NbMn5Ru4 (space group Cmmm)
functional: r2SCAN meta-GGA
shear modulus: 78 GPa
modulus of elasticity: 204 GPa

LiFe2AlSi2 (space group P4mm)
functional: r2SCAN meta-GGA
shear modulus: 47 GPa
modulus of elasticity: 122 GPa

Ti6MnSn2 (space group P-62m)
functional: r2SCAN meta-GGA
shear modulus: 57 GPa
modulus of elasticity: 147 GPa

iridium monoboride (space group I41md)
functional: r2SCAN meta-GGA
shear modulus: 74 GPa
modulus of elasticity: 208 GPa

Fe4Be3Si (space group I4/mcm)
functional: DFT (PBEsol)
shear modulus: 114 GPa
modulus of elasticity: 285 GPa

B6OS6 (space group P-3m1)
functional: r2SCAN+rVV10
shear modulus: 41 GPa
modulus of elasticity: 100 GPa

ordered Ta0.5Nb0.5O2 (space group P21)
functional: r2SCAN meta-GGA
shear modulus: 88 GPa
modulus of elasticity: 236 GPa

TlCd5O(OH)6F5 (space group P1)
functional: r2SCAN+rVV10
shear modulus: 29 GPa
modulus of elasticity: 78 GPa

NiPd2Cu (space group P4/mmm)
functional: r2SCAN meta-GGA
shear modulus: 59 GPa
modulus of elasticity: 159 GPa

antiperovskite Mn3GaC (space group Pm-3m)
functional: DFT (PBEsol)
shear modulus: 138 GPa
modulus of elasticity: 348 GPa

LiNiPd2 (space group P4/mmm)
functional: r2SCAN meta-GGA
shear modulus: 42 GPa
modulus of elasticity: 113 GPa

YMn2GeC (space group Cmcm)
functional: r2SCAN meta-GGA
shear modulus: 70 GPa
modulus of elasticity: 169 GPa

LiBeAl2Sb3 (space group P63)
functional: r2SCAN meta-GGA
shear modulus: 36 GPa
modulus of elasticity: 88 GPa

sulvanite Cu3NbTe4
functional: r2SCAN+rVV10
shear modulus: 25 GPa
modulus of elasticity: 62 GPa

bismuth platinate (space group Fd-3m)
functional: r2SCAN meta-GGA
shear modulus: 83 GPa
modulus of elasticity: 218 GPa

MgV2S3 (space group P63/mmc)
functional: r2SCAN meta-GGA
shear modulus: 61 GPa
modulus of elasticity: 151 GPa